First-principles data

Calculations on Ti6CON (P42nm, No. 102) with MACE-MPA-0 (machine-learned potential) yield an E_form of -1.3 eV per atom.
With r2SCAN, we obtain for Al5NiPdSr (Imm2, No. 44) an E_form of -0.6 eV per atom.
Calculations on SnAu2Ba (P63/mmc, No. 194) with r2SCAN yield an E_form of -0.6 eV per atom.
With r2SCAN+SOC, we obtain for TiHf5N5 (C2/m, No. 12) (remark: doubtful: it includes the strain energy of another functional's geometry) an E_form of -1.7 eV per atom.